We ran HSE06 on r²SCAN geometries on a Ga atom (bonded to 5 O; 3.66 Å from the defect) at an O vacancy holding one H (charge -1; as H on metal; the missing O was bonded to 2 Ga and 1 Zn; nearest metals Zn at 1.8 Å, Ga at 1.8 Å, Ga at 2.4 Å, Ga at 3.0 Å and Ga at 3.2 Å) in non-crystalline Ga-Zn oxide of metal composition Ga:Zn = 2:1 (remark: such values missed their lab check; a learned potential made the glass; it may ionize in a larger cell; metals trap two of the electrons) and found that its ⁷¹Ga quadrupole coupling constant (C_Q) is 31.0 MHz.

We ran r²SCAN with semicore states on a Ga atom (bonded to 5 O at 1.92 to 1.96 Å) in amorphous In-Ga oxide (In:Ga = 1:5) (defect-free, quenched sample 7) (remark: such values missed their lab check; a learned potential made the glass) and found that its ⁷¹Ga quadrupole coupling constant (C_Q) is 20.3 MHz.

We ran LAK on r²SCAN geometries on a Ga atom (bonded to 4 O; 3.98 Å from the defect) at an O vacancy holding one H (charge +1; as H on metal; the missing O was bonded to 1 In, 1 Ga and 1 Zn; nearest metals Ga at 1.9 Å, In at 2.1 Å, Zn at 2.2 Å, Ga at 3.5 Å and Zn at 3.6 Å) in amorphous In-Ga-Zn oxide (In:Ga:Zn = 1:4:1) (remark: such values missed their lab check; a learned potential made the glass) and found that its ⁷¹Ga quadrupole coupling constant (C_Q) is -12.5 MHz.

When a Ga atom (bonded to 3 O and 1 H; to 4 O without the defect; 1.69 Å from the defect) at an O vacancy holding two H (charge +2; as one H on metal and a hydroxyl; the missing O was bonded to 2 Ga; nearest metals Ga at 1.8 Å, Ga at 2.0 Å, Ga at 2.7 Å, In at 3.3 Å and In at 3.5 Å) in non-crystalline In-Ga oxide of metal composition In:Ga = 1:2 is calculated with LAK on r²SCAN geometries (remark: such values missed their lab check; a learned potential made the glass), the ⁷¹Ga quadrupole coupling constant (C_Q) is -25.9 MHz.

We ran r²SCAN with semicore states on a Ga atom (bonded to 4 O at 1.81 to 1.91 Å) in amorphous InGaZnO_x (In/Ga/Zn molar ratio 3/1/1) (quenched, defect-free, sample ID 5) (remark: such values missed their lab check; a learned potential made the glass) and found that its ⁷¹Ga quadrupole coupling constant (C_Q) is 20.9 MHz.

When a Ga atom (bonded to 4 O at 1.83 to 1.89 Å) in non-crystalline Ga-Zn oxide of metal composition Ga:Zn = 5:1 (quenched, defect-free, sample ID 8) is calculated with r²SCAN with semicore states (remark: such values missed their lab check; a learned potential made the glass), the ⁷¹Ga quadrupole coupling constant (C_Q) is -8.7 MHz.

We ran r2SCAN on a Ga atom (bonded to 4 O; 3.07 Å from the defect) at interstitial H (charge -1; as a hydroxyl; nearest metals Zn at 2.2 Å, Zn at 2.4 Å, Ga at 2.5 Å, Ga at 3.0 Å and Ga at 3.0 Å) in non-crystalline Ga-Zn oxide of metal composition Ga:Zn = 1:1 (remark: such values missed their lab check; a learned potential made the glass; metals trap two of the electrons; includes a lasting rearrangement of the glass) and found that its ⁷¹Ga quadrupole coupling constant (C_Q) is -5.2 MHz and its η_Q is 0.70.

When a Ga atom (bonded to 5 O; 3.07 Å from the defect) at interstitial H (charge +1; as a hydroxyl; nearest metals Ga at 2.5 Å, Ga at 2.5 Å, Ga at 2.7 Å, Ga at 2.9 Å and Ga at 3.1 Å) in Ga2O3 in the amorphous phase is calculated with HSE06 on r²SCAN geometries (remark: such values missed their lab check; a learned potential made the glass), the ⁷¹Ga quadrupole coupling constant (C_Q) is 21.4 MHz.